Simulation summary

Compound & Theory & Remark & Result & experimental value \\
\hline
tetragonal Bi$_{2}$OS$_{2}$(001) deposited on cubic SnTe(100) & r2SCAN+rVV10 with HSE06 band edges & - & valence band offset E$_{v}$(Bi$_{2}$OS$_{2}$) − E$_{v}$(SnTe) -1.53 eV; conduction band offset E$_{c}$(Bi$_{2}$OS$_{2}$) − E$_{c}$(SnTe) -0.848 eV & - \\
tetragonal Sr$_{3}$SiO$_{5}$(100) deposited on orthorhombic Gd$_{3}$GaO$_{6}$(110) & r2SCAN+rVV10 with HSE06 band edges & 4f levels left out & valence band offset E$_{v}$(Sr$_{3}$SiO$_{5}$) − E$_{v}$(Gd$_{3}$GaO$_{6}$) 1.72 eV; conduction band offset E$_{c}$(Sr$_{3}$SiO$_{5}$) − E$_{c}$(Gd$_{3}$GaO$_{6}$) 2.00 eV & - \\
F-43m CdTe(111)A on P63/mmc MoTe2(0001), fit 2 & r2SCAN+rVV10 with HSE06 band edges & - & valence band offset E$_{v}$(CdTe) − E$_{v}$(MoTe$_{2}$) 0.297 eV; conduction band offset E$_{c}$(CdTe) − E$_{c}$(MoTe$_{2}$) 0.380 eV & the interface of MoTe2 with CdTe: valence band offset 0.03 eV (MoTe2's edge is the higher, CdTe(111) film on MoTe2(0001), photoemission) \\
rock-salt CdO(100) deposited on TiO$_{2}$(100) (P4$_{2}$/mnm) & r2SCAN+rVV10 with HSE06 band edges & - & valence band offset E$_{v}$(CdO) − E$_{v}$(TiO$_{2}$) 1.00 eV; conduction band offset E$_{c}$(CdO) − E$_{c}$(TiO$_{2}$) -1.49 eV & - \\
cubic MgAl$_{2}$O$_{4}$(110) deposited on cubic ZnGa$_{2}$O$_{4}$(110) & r2SCAN+rVV10 with HSE06 band edges & - & valence band offset E$_{v}$(MgAl$_{2}$O$_{4}$) − E$_{v}$(ZnGa$_{2}$O$_{4}$) -0.301 eV; conduction band offset E$_{c}$(MgAl$_{2}$O$_{4}$) − E$_{c}$(ZnGa$_{2}$O$_{4}$) 2.55 eV & - \\
loellingite FeAs$_{2}$(101) deposited on cubic BaSnO$_{3}$(100) & r2SCAN+rVV10 with HSE06 band edges & - & valence band offset E$_{v}$(FeAs$_{2}$) − E$_{v}$(BaSnO$_{3}$) 1.61 eV; conduction band offset E$_{c}$(FeAs$_{2}$) − E$_{c}$(BaSnO$_{3}$) 0.350 eV & - \\
P21/m In6S7(100) on Fd-3m Ge(110) & r2SCAN+rVV10 with HSE06 band edges & - & valence band offset E$_{v}$(In$_{6}$S$_{7}$) − E$_{v}$(Ge) -0.158 eV; conduction band offset E$_{c}$(In$_{6}$S$_{7}$) − E$_{c}$(Ge) -0.124 eV & - \\
I-42d CuGaTe2(110) on F-43m InP(110) & r2SCAN+rVV10 with HSE06 band edges & - & valence band offset E$_{v}$(CuGaTe$_{2}$) − E$_{v}$(InP) 0.665 eV; conduction band offset E$_{c}$(CuGaTe$_{2}$) − E$_{c}$(InP) 0.482 eV & - \\
TiO$_{2}$(101) (I4$_{1}$/amd) deposited on β-K$_{2}$SO$_{4}$(010) & r2SCAN+rVV10 with HSE06 band edges & - & valence band offset E$_{v}$(TiO$_{2}$) − E$_{v}$(K$_{2}$SO$_{4}$) 0.501 eV; conduction band offset E$_{c}$(TiO$_{2}$) − E$_{c}$(K$_{2}$SO$_{4}$) -3.49 eV & - \\
hexagonal SrIn$_{2}$P$_{2}$(0001) deposited on trigonal Ge$_{2}$Sb$_{2}$Te$_{5}$(0001) & r2SCAN+rVV10 with HSE06 band edges & - & valence band offset E$_{v}$(SrIn$_{2}$P$_{2}$) − E$_{v}$(Ge$_{2}$Sb$_{2}$Te$_{5}$) -0.00235 eV; conduction band offset E$_{c}$(SrIn$_{2}$P$_{2}$) − E$_{c}$(Ge$_{2}$Sb$_{2}$Te$_{5}$) 0.667 eV & - \\
P63mc AlN(10-10) on P4/nmm BaHBr(001) & r2SCAN+rVV10 with HSE06 band edges & - & valence band offset E$_{v}$(AlN) − E$_{v}$(BaHBr) 0.0538 eV; conduction band offset E$_{c}$(AlN) − E$_{c}$(BaHBr) 1.62 eV & - \\
pyrochlore Gd$_{2}$Ti$_{2}$O$_{7}$(110) deposited on cubic BaSnO$_{3}$(110) & r2SCAN+rVV10 with HSE06 band edges & 4f levels left out & valence band offset E$_{v}$(Gd$_{2}$Ti$_{2}$O$_{7}$) − E$_{v}$(BaSnO$_{3}$) 0.0272 eV; conduction band offset E$_{c}$(Gd$_{2}$Ti$_{2}$O$_{7}$) − E$_{c}$(BaSnO$_{3}$) 1.93 eV & - \\
trirutile Bi$_{2}$MgO$_{6}$(101) deposited on TiO$_{2}$(101) (P4$_{2}$/mnm) & r2SCAN+rVV10 with HSE06 band edges & - & valence band offset E$_{v}$(Bi$_{2}$MgO$_{6}$) − E$_{v}$(TiO$_{2}$) -0.471 eV; conduction band offset E$_{c}$(Bi$_{2}$MgO$_{6}$) − E$_{c}$(TiO$_{2}$) -2.78 eV & - \\
c-BN(110) deposited on monoclinic BiO$_{2}$(100) & r2SCAN+rVV10 with HSE06 band edges & - & valence band offset E$_{v}$(BN) − E$_{v}$(BiO$_{2}$) -1.71 eV; conduction band offset E$_{c}$(BN) − E$_{c}$(BiO$_{2}$) 1.78 eV & - \\
Fm-3m CaO(100) on P63mc CdS(10-10) & r2SCAN+rVV10 with HSE06 band edges & - & valence band offset E$_{v}$(CaO) − E$_{v}$(CdS) -1.10 eV; conduction band offset E$_{c}$(CaO) − E$_{c}$(CdS) 2.02 eV & - \\
orthorhombic Pb$_{3}$O$_{4}$(100) deposited on zinc-blende AlSb(110) & r2SCAN+rVV10 with HSE06 band edges & - & valence band offset E$_{v}$(Pb$_{3}$O$_{4}$) − E$_{v}$(AlSb) -0.997 eV; conduction band offset E$_{c}$(Pb$_{3}$O$_{4}$) − E$_{c}$(AlSb) -0.809 eV & - \\
R3m KNO3(11-20) on I-42d CuInS2(101) & r2SCAN+rVV10 with HSE06 band edges & - & valence band offset E$_{v}$(KNO$_{3}$) − E$_{v}$(CuInS$_{2}$) -3.36 eV; conduction band offset E$_{c}$(KNO$_{3}$) − E$_{c}$(CuInS$_{2}$) 0.506 eV & - \\
cubic CdSe(100) deposited on pyrite-type RuSe$_{2}$(100) & r2SCAN+rVV10 with HSE06 band edges & - & valence band offset E$_{v}$(CdSe) − E$_{v}$(RuSe$_{2}$) -0.678 eV; conduction band offset E$_{c}$(CdSe) − E$_{c}$(RuSe$_{2}$) -0.514 eV & - \\
hexagonal Na$_{3}$P(0001) deposited on cubic PbSe(111) & r2SCAN+rVV10 with HSE06 band edges & - & valence band offset E$_{v}$(Na$_{3}$P) − E$_{v}$(PbSe) -0.0787 eV; conduction band offset E$_{c}$(Na$_{3}$P) − E$_{c}$(PbSe) 0.768 eV & - \\
zircon-type ZrSiO$_{4}$(100) deposited on tetragonal Ba$_{2}$PbO$_{4}$(110) & r2SCAN+rVV10 with HSE06 band edges & - & valence band offset E$_{v}$(ZrSiO$_{4}$) − E$_{v}$(Ba$_{2}$PbO$_{4}$) -1.92 eV; conduction band offset E$_{c}$(ZrSiO$_{4}$) − E$_{c}$(Ba$_{2}$PbO$_{4}$) 2.16 eV & - \\
orthorhombic MgSiN$_{2}$(010) deposited on rhombohedral GaF$_{3}$(01$\bar{1}$2) & r2SCAN+rVV10 with HSE06 band edges & - & valence band offset E$_{v}$(MgSiN$_{2}$) − E$_{v}$(GaF$_{3}$) 4.33 eV; conduction band offset E$_{c}$(MgSiN$_{2}$) − E$_{c}$(GaF$_{3}$) 2.15 eV & - \\
rhombohedral Ga$_{7}$Te$_{10}$(01$\bar{1}$2) deposited on tetragonal BaTiO$_{3}$(110) & r2SCAN+rVV10 with HSE06 band edges & - & valence band offset E$_{v}$(Ga$_{7}$Te$_{10}$) − E$_{v}$(BaTiO$_{3}$) 2.23 eV; conduction band offset E$_{c}$(Ga$_{7}$Te$_{10}$) − E$_{c}$(BaTiO$_{3}$) 0.434 eV & - \\
monoclinic SrBi$_{2}$O$_{4}$(100) deposited on monoclinic ScNbO$_{4}$(110) & r2SCAN+rVV10 with HSE06 band edges & - & valence band offset E$_{v}$(SrBi$_{2}$O$_{4}$) − E$_{v}$(ScNbO$_{4}$) 1.13 eV; conduction band offset E$_{c}$(SrBi$_{2}$O$_{4}$) − E$_{c}$(ScNbO$_{4}$) -0.478 eV & - \\
chalcopyrite CaGeN$_{2}$(110) deposited on cubic BaF$_{2}$(111) & r2SCAN+rVV10 with HSE06 band edges & - & valence band offset E$_{v}$(CaGeN$_{2}$) − E$_{v}$(BaF$_{2}$) 4.54 eV; conduction band offset E$_{c}$(CaGeN$_{2}$) − E$_{c}$(BaF$_{2}$) -0.283 eV & - \\
Fm-3m CaF2(111) on C2/m Y2Si2O7(110) & r2SCAN+rVV10 with HSE06 band edges & - & valence band offset E$_{v}$(CaF$_{2}$) − E$_{v}$(Y$_{2}$Si$_{2}$O$_{7}$) -2.23 eV; conduction band offset E$_{c}$(CaF$_{2}$) − E$_{c}$(Y$_{2}$Si$_{2}$O$_{7}$) 0.649 eV & - \\
tetragonal AlInAs$_{2}$(100) [zincblende (110)] deposited on cubic Ge(100), fit 3 & r2SCAN+rVV10 with HSE06 band edges & - & valence band offset E$_{v}$(AlInAs$_{2}$) − E$_{v}$(Ge) -0.659 eV; conduction band offset E$_{c}$(AlInAs$_{2}$) − E$_{c}$(Ge) 0.0684 eV & - \\
tetragonal Ba$_{3}$In$_{2}$O$_{6}$(001) deposited on orthorhombic BaTiO$_{3}$(010), fit 2 & r2SCAN+rVV10 with HSE06 band edges & - & valence band offset E$_{v}$(Ba$_{3}$In$_{2}$O$_{6}$) − E$_{v}$(BaTiO$_{3}$) 1.59 eV; conduction band offset E$_{c}$(Ba$_{3}$In$_{2}$O$_{6}$) − E$_{c}$(BaTiO$_{3}$) 0.188 eV & - \\
cubic Y$_{3}$Al$_{5}$O$_{12}$(110) deposited on cubic LuNiSb(110) & r2SCAN+rVV10 with HSE06 band edges & - & valence band offset E$_{v}$(Y$_{3}$Al$_{5}$O$_{12}$) − E$_{v}$(LuNiSb) -4.77 eV; conduction band offset E$_{c}$(Y$_{3}$Al$_{5}$O$_{12}$) − E$_{c}$(LuNiSb) 1.14 eV & - \\
antifluorite Na$_{2}$Te(110) deposited on cubic GaAs(110) & r2SCAN+rVV10 with HSE06 band edges & - & valence band offset E$_{v}$(Na$_{2}$Te) − E$_{v}$(GaAs) -1.11 eV; conduction band offset E$_{c}$(Na$_{2}$Te) − E$_{c}$(GaAs) 0.304 eV & - \\
thortveitite-type In$_{2}$Si$_{2}$O$_{7}$(010) deposited on tetragonal AgGaSe$_{2}$(110), fit 2 & r2SCAN+rVV10 with HSE06 band edges & - & valence band offset E$_{v}$(In$_{2}$Si$_{2}$O$_{7}$) − E$_{v}$(AgGaSe$_{2}$) -2.68 eV; conduction band offset E$_{c}$(In$_{2}$Si$_{2}$O$_{7}$) − E$_{c}$(AgGaSe$_{2}$) 0.708 eV & - \\
cubic ScAuSn(110) deposited on rhombohedral RbLuO$_{2}$(10$\bar{1}$1), fit 2 & r2SCAN+rVV10 with HSE06 band edges & - & valence band offset E$_{v}$(ScAuSn) − E$_{v}$(RbLuO$_{2}$) 4.29 eV; conduction band offset E$_{c}$(ScAuSn) − E$_{c}$(RbLuO$_{2}$) -0.725 eV & - \\
F-43m ScPdSb(110) on Fm-3m BaF2(110) & r2SCAN+rVV10 with HSE06 band edges & - & valence band offset E$_{v}$(ScPdSb) − E$_{v}$(BaF$_{2}$) 6.08 eV; conduction band offset E$_{c}$(ScPdSb) − E$_{c}$(BaF$_{2}$) -2.36 eV & - \\